DFT results

When ordered ZrSb$_{0.5}$As$_{0.5}$ (space group No. 160) is calculated with r²SCAN, the As NQCC (absolute value) is 19.8 MHz and the highest NQR transition frequency for As is 9.91 MHz.
When ScTi$_2$Ni$_9$ (space group No. 123) is calculated with r²SCAN, the Ti NQCC (absolute value) is 0.851 MHz and the highest NQR transition frequency for Ti is 0.182 MHz.
We ran r²SCAN on Y$_2$InN (space group No. 63) and found that its N NQCC (absolute value) is 0.477 MHz and its highest NQR transition frequency for N is 0.372 MHz.
We ran r²SCAN on Cu$_2$Ga$_2$TeSe$_3$ (space group No. 5) and found that its Ga NQCC (absolute value) is 2.53 MHz, its highest NQR transition frequency for Ga is 1.41 MHz, its Te-site V$_{zz}$ is -28.7 ×10²¹ V/m² and its EFG asymmetry parameter η at the Te site is 0.71.
When TiPd$_6$Al$_2$ (space group No. 12) is calculated with r²SCAN, the Al NQCC (absolute value) is 2.40 MHz and the highest NQR transition frequency for Al is 0.721 MHz.
When SrLaSbTe (space group No. 160) is calculated with r2SCAN+rVV10, the La NQCC (absolute value) is 7.06 MHz, the highest NQR transition frequency for La is 1.51 MHz, the Sb-site V$_{zz}$ is 2.80 ×10²¹ V/m², the EFG asymmetry parameter η at the Sb site is 0.00, the Sb NQCC (absolute value) is 36.7 MHz and the highest NQR transition frequency for Sb is 11.0 MHz.
We ran r²SCAN on CaAu$_2$Ge$_2$ (space group No. 139) and found that its Ge NQCC (absolute value) is 9.08 MHz and its highest NQR transition frequency for Ge is 1.51 MHz.
When CaCoO3 (space group P21/m) is calculated with r2SCAN+U, the Co NQCC (absolute value) is 134 MHz and the highest NQR transition frequency for Co is 28.6 MHz.
We ran r²SCAN on La$_2$MgZn$_4$Ge$_3$ (space group No. 115) and found that its Mg NQCC (absolute value) is 11.6 MHz and its highest NQR transition frequency for Mg is 3.48 MHz.
We ran r²SCAN on Y$_3$Mg$_3$Pd$_2$Zn (space group No. 189) and found that its Zn NQCC (absolute value) is 2.23 MHz and its highest NQR transition frequency for Zn is 0.668 MHz.
When Na2LiTlF6 (space group P21/c) is calculated with r²SCAN, the Li NQCC (absolute value) is 0.079 MHz, the highest NQR transition frequency for Li is 0.040 MHz, the Tl-site V$_{zz}$ is 6.08 ×10²¹ V/m² and the EFG asymmetry parameter η at the Tl site is 0.51.
When potassium barium phosphate (space group No. 62) is calculated with r²SCAN, the Ba NQCC (absolute value) is 40.4 MHz, the highest NQR transition frequency for Ba is 21.9 MHz, the P-site V$_{zz}$ is 0.29 ×10²¹ V/m² and the EFG asymmetry parameter η at the P site is 0.26.